DFT results

r2SCAN+U run on Gd2MnSbO7 [Imma] finished: hole mass (along c) = 0.94 m_e, hole mass (along b) = 4.0 m_e, hole mass (along a) = 7.0 m_e
r2SCAN+rVV10 run on C10H10N8O6S [C2/c] finished: hole mass (at 4° from c) = 21 m_e
r2SCAN+rVV10 run on Ba3MgUS6 [R-3c] finished: hole mass (in the ab plane) = 7.2 m_e, hole mass (along c) = 0.58 m_e
DFT (r2SCAN) run on ZnMo2O7 [P21] finished: hole mass (along a) = 1.9 m_e, hole mass (along b) = 15 m_e